orthorhombic cesium dihydrogen arsenate
functional: GGA-PBE
magnetic moment: 0.00 μB per atom

hexagonal titanium monosulfide (P$\bar{6}$m2)
functional: r²SCAN
B$_0$: 149 GPa

orthorhombic Zr$_2$Ni (Fddd)
functional: GGA-PBE
magnetic moment: 0.00 μB per atom

orthorhombic CuIrNb$_2$O$_8$ (Imm2)
functional: r²SCAN
magnetic moment: 0.17 μB per atom